Computed values

RuAl₂O₆ in #150 by DFT (r2SCAN) → volumetric mass density 4.90 g cm⁻³, energy relative to competing phases 76 meV/atom, cohesion energy 5.56 eV per atom, total density of states (TDOS) at EF 0.15 per eV per atom